1T-HfS2 in P-3m1, -0.8% biaxial strain in the (0001) plane by PBE+D3(BJ) → lattice parameter along the a axis 3.569 angstrom, c-axis length 5.773 angstrom, calculated density 6.325 g/cm³, mean nearest-neighbour distance 2.530 angstrom, distance from hafnium to the closest atom in its first coordination shell 2.530 angstrom, longest Hf bond length in the first coordination shell 2.530 angstrom; vs measured: unstrained HfS2 (CdI2 type, P-3m1): a = 3.625, c = 5.846 Å; unstrained HfS2 (hexagonal, P-3m1): density 6.03 g/cm³ (theoretical density)
Mn2Pt3Ni3 in P4mm, no. 99 by PBEsol → lattice parameter along the a axis 3.755 angstrom, c-axis length 7.236 angstrom, calculated density 14.18 g/cm³, mean nearest-neighbour distance 2.537 angstrom, distance from manganese to the closest atom in its first coordination shell 2.474 angstrom, longest Mn bond length in the first coordination shell 2.756 angstrom
Cd2SeTe in R3m, no. 160, biaxially strained by +3% in the (0001) plane by PBEsol → lattice parameter along the a axis 4.584 angstrom, c-axis length 21.25 angstrom, calculated density 5.558 g/cm³, mean nearest-neighbour distance 2.707 angstrom, distance from tellurium to the closest atom in its first coordination shell 2.808 angstrom, longest Te bond length in the first coordination shell 2.817 angstrom
MgZnO2 in Pm, no. 6 by PBEsol → lattice parameter along the a axis 5.633 angstrom, lattice parameter b 3.268 angstrom, c-axis length 10.31 angstrom, calculated density 4.260 g/cm³, mean nearest-neighbour distance 1.969 angstrom, conventional unit cell angle β 90.01 degrees